SrV3O7 (Pnma)
functional: r2SCAN+U
effective mass of electrons along the crystallographic c axis: 5.7 m_e
electron effective mass along [010]: 23 m_e

Sb5O7I (P-62c)
functional: r2SCAN+rVV10
electron effective mass in the ab plane: 0.61 m_e
effective mass of electrons along the crystallographic c axis: 1.1 m_e

KGaBiH (P3m1)
functional: r2SCAN+rVV10
electron effective mass in the ab plane: 0.018 m_e
effective mass of electrons along the crystallographic c axis: 0.34 m_e

RbLaTeCl2 (Cmcm)
functional: r2SCAN+rVV10
electron effective mass along [100]: 0.29 m_e
effective mass of electrons along the crystallographic c axis: 0.31 m_e